{"formula": "OsGaSrO6", "sg": "#149", "xc": "r2SCAN", "abs(m_spin) on Os (SOC) [μB]": 0.34}
{"formula": "Sr4GeSi3", "sg": "#25", "xc": "r2SCAN", "interband contribution to ε_2 at 3 eV": 12, "interband contribution to ε_2 at 5 eV": 6.2}